DFT results

With HSEsol, we obtain for CuAl2-type AgIn₂ (+1.5% axial strain in the [110] direction) a near-Fermi-level density of states (DOS, window half-width ≈ 0.2 eV) of 0.302 states/eV per atom. Calculations on ZrPd5Ga [P4/mmm] (-1% uniaxial strain along [001]) with PBEsol yield a near-Fermi-level density of states (DOS, window half-width ≈ 0.2 eV) of 0.172 states/eV per atom, an energy relative to the unstrained structure of 0.520 meV atom⁻¹ and a uniaxial stress σ (positive in tension) of -1.297 GPa. Calculations on Ir₅Ni [Cmmm] with PBEsol yield a near-Fermi-level density of states (DOS, window half-width ≈ 0.2 eV) of 1.269 states/eV per atom, a polycrystalline shear modulus in the Voigt-Reuss-Hill approximation of 192.5 GPa, a Young's modulus (Voigt–Reuss–Hill average) of 489.4 GPa, an isotropic Poisson ratio (VRH) of 0.271, a polycrystalline longitudinal sound velocity of 5.426 km s⁻¹ and a transverse elastic wave velocity in the polycrystal of 3.041 km s⁻¹. With PBEsol, we obtain for CuGeP₂ [I4̄2d] a near-Fermi-level density of states (DOS, window half-width ≈ 0.2 eV) of 0.486 states/eV per atom. With HLE17, we obtain for AlB2-type TiB2 [P6/mmm] (+2.25% shear strain between [1-100] and [11-20]) a near-Fermi-level density of states (DOS, window half-width ≈ 0.2 eV) of 0.151 states/eV per atom and an average band velocity magnitude at E_F of 3.961 10⁵ m/s. Calculations on Rb₂CuMnCl₆ [P3̄m1] with LDA yield a near-Fermi-level density of states (DOS, window half-width ≈ 0.2 eV) of 0.501 states/eV per atom, a spin polarisation in the vicinity of the Fermi level of 92.56 % and a largest local spin magnetic moment μ_spin of 4.012 μ_B. Calculations on gamma''-NbNi3 [I4/mmm] (+1.5% biaxial strain in the (001) plane, other dimensions held) with vdW-DF-cx yield a near-Fermi-level density of states (DOS, window half-width ≈ 0.2 eV) of 0.448 states/eV per atom and an average band velocity magnitude at E_F of 3.839 10⁵ m/s. Calculations on RuCo₂Ni₂Al₅ [R3m] with HSE06 yield a near-Fermi-level density of states (DOS, window half-width ≈ 0.2 eV) of 0.168 states/eV per atom, a spin polarisation in the vicinity of the Fermi level of 12.53 % and a largest local spin magnetic moment μ_spin of 1.464 μ_B. With r²SCAN, we obtain for C11b Cr₂Al (-1% axial strain in the [100] direction) a near-Fermi-level density of states (DOS, window half-width ≈ 0.2 eV) of 0.778 states/eV per atom, an average band velocity magnitude at E_F of 3.033 10⁵ m/s, an energy relative to the unstrained structure of 1.244 meV atom⁻¹ and a uniaxial stress σ (positive in tension) of -3.266 GPa. Calculations on V3Al [Pm-3n] (+1.5% biaxial strain in the (001) plane, other dimensions held) with MS2 yield a near-Fermi-level density of states (DOS, window half-width ≈ 0.2 eV) of 1.805 states/eV per atom. Calculations on CoPdNi₃ [Imm2] (uniaxial strain ∥ [001]: +2.4%, transverse dimensions constant) with PBEsol yield a near-Fermi-level density of states (DOS, window half-width ≈ 0.2 eV) of 1.402 states/eV per atom, a spin polarisation in the vicinity of the Fermi level of -76.73 %, a largest local spin magnetic moment μ_spin of 1.826 μ_B, an energy relative to the unstrained structure of 6.453 meV atom⁻¹ and a uniaxial stress σ (positive in tension) of 7.507 GPa. Calculations on Li₃In [I4/mmm] with r²SCAN+SOC yield a near-Fermi-level density of states (DOS, window half-width ≈ 0.2 eV) of 0.376 states/eV per atom and an average band velocity magnitude at E_F of 8.897 10⁵ m/s. With mBEEF, we obtain for Sc₂CoAs [Amm2] a near-Fermi-level density of states (DOS, window half-width ≈ 0.2 eV) of 0.659 states/eV per atom and an average band velocity magnitude at E_F of 2.147 10⁵ m/s. Calculations on β-tungsten diphosphide (+2.25% [001]/[100] shear strain) with PBEsol yield a near-Fermi-level density of states (DOS, window half-width ≈ 0.2 eV) of 0.182 states/eV per atom, an energy relative to the unstrained structure of 3.753 meV atom⁻¹ and a σ_shear of 3.673 GPa. Calculations on Nb₄Si₃ [I4/mmm] with PBEsol yield a near-Fermi-level density of states (DOS, window half-width ≈ 0.2 eV) of 0.566 states/eV per atom. Calculations on Mg₂Sc₂Pt₃ [R3̄m] (biaxially strained by +1.5% in the (0001) plane) with r²SCAN yield a near-Fermi-level density of states (DOS, window half-width ≈ 0.2 eV) of 0.540 states/eV per atom, an energy relative to the unstrained structure of 5.013 meV atom⁻¹ and an average in-plane stress (σ_xx + σ_yy)/2 (tensile > 0) of 2.885 GPa. Calculations on PbFe₂F₆ [P3̄1m] with MS-PBEl yield a near-Fermi-level density of states (DOS, window half-width ≈ 0.2 eV) of 0.908 states/eV per atom, a spin polarisation in the vicinity of the Fermi level of -100 % and a largest local spin magnetic moment μ_spin of 3.715 μ_B. With r²SCAN, we obtain for NbCo₂Fe [P4/mmm] (remark: not the ground state; doubtful: it relaxed to a cell whose proportions differ from the given one's by over 8%) a near-Fermi-level density of states (DOS, window half-width ≈ 0.2 eV) of 0.513 states/eV per atom, an average band velocity magnitude at E_F of 3.794 10⁵ m/s, a spin polarisation in the vicinity of the Fermi level of -1.85 %, a polycrystalline shear modulus in the Voigt-Reuss-Hill approximation of 87.59 GPa, a Young's modulus (Voigt–Reuss–Hill average) of 227.3 GPa and an elastic tensor component C11 of 258.0 GPa. With TASK, we obtain for a sheet of Nb2S2SeTe a near-Fermi-level density of states (DOS, window half-width ≈ 0.2 eV) of 0.604 states/eV per atom. Calculations on Co₃AgAl₄ [P3m1] with rVV10 yield a near-Fermi-level density of states (DOS, window half-width ≈ 0.2 eV) of 0.835 states/eV per atom, a spin polarisation in the vicinity of the Fermi level of -39.71 %, a polycrystalline shear modulus in the Voigt-Reuss-Hill approximation of 37.39 GPa, a Young's modulus (Voigt–Reuss–Hill average) of 101.3 GPa, an elastic tensor component C11 of 169.5 GPa and an elastic tensor component C12 of 108.0 GPa. With HSE06, we obtain for Ti₅Fe [Cmmm] a near-Fermi-level density of states (DOS, window half-width ≈ 0.2 eV) of 0.655 states/eV per atom. With MS-B86bl, we obtain for WCo₃Si₅ [I4̄m2] ((001) in-plane biaxial strain of +1.6%, no out-of-plane cell relaxation) a near-Fermi-level density of states (DOS, window half-width ≈ 0.2 eV) of 0.280 states/eV per atom. With r²SCAN, we obtain for Fe₃Sn₂ [R3̄m] (at p = 4.5 GPa) a near-Fermi-level density of states (DOS, window half-width ≈ 0.2 eV) of 0.450 states/eV per atom, a spin polarisation in the vicinity of the Fermi level of -13.97 % and a largest local spin magnetic moment μ_spin of 2.403 μ_B. In experiments on Fe3Sn2 (rhombohedral, R-3m) at ambient pressure, the ordered moment is 2.02 μB (for Fe, 4.2 K). With WC, we obtain for Pt₃Ni [P4/mmm] (uniaxial strain ∥ [001]: +1.6%, transverse dimensions constant) a near-Fermi-level density of states (DOS, window half-width ≈ 0.2 eV) of 1.514 states/eV per atom, an average band velocity magnitude at E_F of 3.253 10⁵ m/s, a spin polarisation in the vicinity of the Fermi level of -20.98 % and a largest local spin magnetic moment μ_spin of 0.763 μ_B. With LDA, we obtain for Y₃Sb₂Se [Immm] a near-Fermi-level density of states (DOS, window half-width ≈ 0.2 eV) of 0.313 states/eV per atom. With PBEsol, we obtain for In2RuAlO6 [R-3] a near-Fermi-level density of states (DOS, window half-width ≈ 0.2 eV) of 0.404 states/eV per atom, a spin polarisation in the vicinity of the Fermi level of -95.04 % and a largest local spin magnetic moment μ_spin of 0.763 μ_B. With LDA, we obtain for PuRh3 [Pm-3m] (+1.2% biaxial strain in the (111) plane) a near-Fermi-level density of states (DOS, window half-width ≈ 0.2 eV) of 4.479 states/eV per atom and an average band velocity magnitude at E_F of 0.922 10⁵ m/s. With LDA, we obtain for Ti₂Co₃Al₃ [P4mm] a near-Fermi-level density of states (DOS, window half-width ≈ 0.2 eV) of 0.602 states/eV per atom. Calculations on ZrGa [Cmcm] (constrained to the ZrSi lattice) with r²SCAN yield a near-Fermi-level density of states (DOS, window half-width ≈ 0.2 eV) of 0.537 states/eV per atom and an average band velocity magnitude at E_F of 4.538 10⁵ m/s. With LDA, we obtain for dizirconium silicide [I4/mcm] (+2.4% axial strain in the [110] direction) a near-Fermi-level density of states (DOS, window half-width ≈ 0.2 eV) of 0.529 states/eV per atom. With MS-B86bl, we obtain for In₅N₃As₂ [I4/mmm] a near-Fermi-level density of states (DOS, window half-width ≈ 0.2 eV) of 0.397 states/eV per atom. With PBEsol, we obtain for LiIrNiGa [F4̄3m] a near-Fermi-level density of states (DOS, window half-width ≈ 0.2 eV) of 0.344 states/eV per atom, an average band velocity magnitude at E_F of 6.474 10⁵ m/s, a polycrystalline shear modulus in the Voigt-Reuss-Hill approximation of 73.24 GPa, a Young's modulus (Voigt–Reuss–Hill average) of 192.7 GPa, an elastic tensor component C11 of 232.4 GPa and an elastic tensor component C12 of 144.6 GPa.